DFT results

With DD-PBE0 on HSE06 geometries, we obtain for Zn on Al's site in alpha-Al2O3 [R-3c] (charge +1, spin 1, about C3 symmetry, nucleus: Al with 6 O at 1.84 to 1.98 Å, 1.9 Å from the atom with the most spin, mean of 3 alike) (remark: the isotropic part lacks core polarization) a ²⁷Al Fermi contact coupling A_iso of -7.28 MHz and a ²⁷Al anisotropic hyperfine constant b (A∥ = a + 2b) of 0.68 MHz.
With HSE06, we obtain for B on Al's site next to a vacancy of Al in wurtzite AlN [P63mc] (charge 0, spin 3/2, about C1 symmetry, nucleus: Al with 4 N at 1.86 to 1.91 Å, 5.28 Å from the atom with the most spin) (remark: the isotropic part lacks core polarization) a ²⁷Al Fermi contact coupling A_iso of -8.66 MHz and a ²⁷Al anisotropic hyperfine constant b (A∥ = a + 2b) of 0.30 MHz.